Calculated properties

With DFT (PBEsol), we obtain for Cs2GeCl6 (Fm-3m) a B<sub>0</sub> of 12 GPa. Calculations on tetragonal SnGeO<sub>4</sub> (I-4m2) (biaxially strained by -1.5% in the (100) plane) with DFT (PBEsol) yield a B<sub>0</sub> of 176 GPa. Calculations on cubic K<sub>2</sub>Te (Fm-3m) (biaxially strained by -1% in the (001) plane) with PBE+D3 yield an electron band mass of 0.30 m0. With DFT (PBEsol), we obtain for half-Heusler MgCuBi (F-43m) an electronic DOS in a window of about ±0.2 eV centered on the Fermi energy of 0.193 states/eV per atom, a mean Fermi speed of 7.888 10⁵ m/s, a G<sub>H</sub> of 32.71 GPa, a polycrystalline Young's modulus (Hill) of 83.96 GPa, an elastic modulus C<sub>11</sub> of 102.0 GPa and an elastic modulus C<sub>12</sub> of 45.85 GPa.